PET-OMAD-S (machine-learned potential) run on CaRu2BGe2 (P4/mmm) (remark: without LO-TO splitting) finished: highest phonon wavenumber at q = 0 (without LO–TO splitting) = 593 cm-1
r²SCAN run on MgBe2SeS2 (Cc) finished: mean electronic dielectric constant ε∞ = 4.751, n∞ (orientational average) = 2.180